First-principles data

Formula, System, Functional, Remark, log10 of the forward rate constant from the adsorbed state (s⁻¹) at 250 °C
non-crystalline HfO2 with 6.7 surface OH groups per square nanometer, "reaction Hf(NMe2)4 → HfC8H24N4(H)* (in which the surface's O-H bond parts, with what it took from the surface in brackets; Hf(NMe2)4 = tetrakis(dimethylamido)hafnium) at a full inhibitor layer of phenylphosphonic acid (bound by PhPO3H2 + OH* → PC6H5O3* + H* + H2O; 3.3 per nm²), less one molecule per cell,, 10 Pa gas pressure, 1.19 nm² cell", transition-state theory on ωB97M-V//r²SCAN+rVV10, "not checked against measurements; from a constrained structure, not a true saddle; one patch of a glass that a learned potential made; the top may be a constrained point on the way into the layer; with estimated vibrations", 4.8